formula, space group, system, functional, result
Al₅GaN₆, Cm, "O dopant on a N site (O_N) (site 4 of 6), 16.7% O substitution", PBE, lattice parameter a 11.56 Å; lattice constant b 3.140 Å; cell parameter along the c axis 7.619 Å; mean distance between the dopant and its 4 nearest neighbours 1.994 Å; atomic volume change ΔΩ/Ω0 2.665 %
Sc2TeSe, P3m1, "I substituting for Te (site 2 of 3), 1 in 9", PBE+D3(BJ), lattice parameter a 3.831 Å; cell parameter along the c axis 22.54 Å; mean distance between the dopant and its 6 nearest neighbours 3.002 Å; atomic volume change ΔΩ/Ω0 0.054 %
ordered Ga₀.₇₅Al₀.₂₅P₀.₂₅As₀.₇₅, R3m, -, PBEsol, lattice parameter a 3.966 Å; cell parameter along the c axis 38.88 Å; crystallographic density Dx 4.626 g/cm^3; nearest-neighbor distance averaged over all atoms 2.413 Å; shortest interatomic distance 2.356 Å
ordered Mg₀.₄Zn₀.₆S₀.₆Se₀.₄, R3m, -, PBEsol, lattice parameter a 3.935 Å; cell parameter along the c axis 48.78 Å; crystallographic density Dx 3.800 g/cm^3; nearest-neighbor distance averaged over all atoms 2.379 Å; shortest interatomic distance 2.315 Å
Pt₂Si, P31m, "Pd dopant on a Pt site (Pd_Pt) (11-fold site), 1 out of 18", PBEsol, lattice parameter a 6.462 Å; cell parameter along the c axis 3.562 Å; mean distance between the dopant and its 11 nearest neighbours 2.777 Å; atomic volume change ΔΩ/Ω0 -0.156 %
PdPtTe₄, P2₁/c, -, r²SCAN, lattice parameter a 6.677 Å; lattice constant b 6.667 Å; cell parameter along the c axis 6.639 Å
S₂Se₂VW, P3m1, "Sb dopant on a W site (Sb_W), 1 out of 4", PBE+D3(BJ), lattice parameter a 3.301 Å; cell parameter along the c axis 12.03 Å; mean distance between the dopant and its 6 nearest neighbours 2.624 Å; atomic volume change ΔΩ/Ω0 4.090 %
ordered Ga₀.₇₅Al₀.₂₅As, Cm, -, PBE, lattice parameter a 13.51 Å; lattice constant b 4.075 Å; cell parameter along the c axis 7.052 Å; crystallographic density Dx 4.657 g/cm^3; nearest-neighbor distance averaged over all atoms 2.490 Å; conventional unit-cell parameter β 100.1 deg
CN₃Zr₆, R3, "Cl dopant on a N site (Cl_N) (site 3 of 3), 1 out of 12", PBE, lattice parameter a 5.719 Å; cell parameter along the c axis 15.95 Å; mean distance between the dopant and its 6 nearest neighbours 2.490 Å; atomic volume change ΔΩ/Ω0 2.087 %
N₂VW, Pmm2, "Mo dopant on a W site (Mo_W), 1 out of 8", PBEsol, lattice parameter a 2.742 Å; lattice constant b 2.800 Å; cell parameter along the c axis 4.824 Å; mean distance between the dopant and its 6 nearest neighbours 2.146 Å; atomic volume change ΔΩ/Ω0 -0.154 %
O₃SnZn, R32, "In dopant on a Sn site (In_Sn), 1 out of 8", PBEsol, lattice parameter a 5.279 Å; cell parameter along the c axis 14.24 Å; mean distance between the dopant and its 6 nearest neighbours 2.184 Å; atomic volume change ΔΩ/Ω0 0.143 %
HgN₂Ti, P3m1, -, PBE, lattice parameter a 3.430 Å; cell parameter along the c axis 5.770 Å